First-principles data

Formula & Symmetry & Theory & Result \\
\hline
CaZn2In2 & I4/mmm & r²SCAN & ε$_{1}$ at 633 nm -4.3; imaginary part of the relative permittivity at 633 nm 28 \\
C14H12CdN4OS2 & C2/c & r2SCAN+rVV10 & computed E$_{g}$^dir 3.28 eV \\